First-principles data

| Crystal | Symmetry | Method | Result |
|---|---|---|---|
| tetragonal ReSc$_{2}$Si$_{2}$ | P4/mbm | DFT (r2SCAN) | smallest silicon–silicon separation d$_{min}$ 2.39 Å; first-neighbor distance r(Re–Si) 2.56 Å; first-neighbor distance r(Sc–Si) 2.64 Å |
| monoclinic Ce$_{3}$PuS$_{6}$Y$_{2}$ | C2/m | DFT (r2SCAN) | first-neighbor distance r(Y–S) 2.78 Å; first-neighbor distance r(Pu–S) 2.81 Å; first-neighbor distance r(Ce–S) 2.87 Å |
| monoclinic C$_{14}$H$_{16}$MnN$_{2}$O$_{6}$ | P2$_{1}$/c | r2SCAN+rVV10 | first-neighbor distance r(H–O) 0.98 Å; first-neighbor distance r(H–C) 1.08 Å; first-neighbor distance r(C–O) 1.26 Å; first-neighbor distance r(N–C) 1.33 Å; smallest carbon–carbon separation d$_{min}$ 1.39 Å; first-neighbor distance r(Mn–O) 2.15 Å |
| RhSb3S8 | R-3m | r2SCAN+rVV10 | first-neighbor distance r(Rh–S) 2.40 Å; first-neighbor distance r(Sb–S) 2.59 Å |
| orthorhombic Ba$_{6}$SbSe$_{4}$ | Cmcm | r2SCAN+rVV10 | first-neighbor distance r(Ba–Se) 3.23 Å; first-neighbor distance r(Ba–Sb) 3.49 Å |
| hexagonal MgNb$_{3}$S$_{6}$ | P6$_{3}$22 | DFT (r2SCAN) | first-neighbor distance r(Nb–S) 2.47 Å; first-neighbor distance r(Mg–S) 2.56 Å |
| tetragonal AlMn$_{2}$V | P4/mmm | DFT (r2SCAN) | first-neighbor distance r(Mn–Al) 2.62 Å; first-neighbor distance r(Mn–V) 2.62 Å |
| cubic AlAuCuSc | F$\bar{4}$3m | DFT (r2SCAN) | first-neighbor distance r(Cu–Al) 2.76 Å; first-neighbor distance r(Sc–Au) 2.76 Å; first-neighbor distance r(Sc–Cu) 2.76 Å |
| orthorhombic Pt$_{3}$Rb$_{2}$Te$_{4}$ | Fmmm | r2SCAN+rVV10 | first-neighbor distance r(Pt–Te) 2.63 Å; smallest rubidium–rubidium separation d$_{min}$ 3.59 Å |
| cubic Fe$_{15}$Mn | Pm$\bar{3}$m | DFT (r2SCAN) | smallest iron–iron separation d$_{min}$ 2.45 Å; first-neighbor distance r(Mn–Fe) 2.51 Å |
| Ag2SeS3 | Cc | DFT (r2SCAN) | first-neighbor distance r(Se–S) 2.18 Å; first-neighbor distance r(Ag–S) 2.51 Å |
| Zr7Co3 | P63mc | DFT (r2SCAN) | first-neighbor distance r(Zr–Co) 2.53 Å |
| ScRhAl2 | Pnma | DFT (r2SCAN) | first-neighbor distance r(Rh–Al) 2.46 Å; first-neighbor distance r(Sc–Rh) 2.65 Å |
| monoclinic C$_{15}$H$_{10}$BrHgI$_{2}$N$_{3}$O | P2$_{1}$/m | r2SCAN+rVV10 | first-neighbor distance r(N–H) 1.01 Å; first-neighbor distance r(C–H) 1.08 Å; first-neighbor distance r(C–O) 1.22 Å; first-neighbor distance r(C–N) 1.32 Å; smallest carbon–carbon separation d$_{min}$ 1.37 Å; first-neighbor distance r(C–Br) 1.91 Å |
| Tl2MgU2Se6 | C2/m | r2SCAN+rVV10 | first-neighbor distance r(Mg–Se) 2.77 Å; first-neighbor distance r(U–Se) 2.82 Å; first-neighbor distance r(Tl–Se) 3.28 Å |
| monoclinic SnH$_{4}$ (tin tetrahydride) | C2/c | r2SCAN+rVV10 | first-neighbor distance r(Sn–H) 1.71 Å |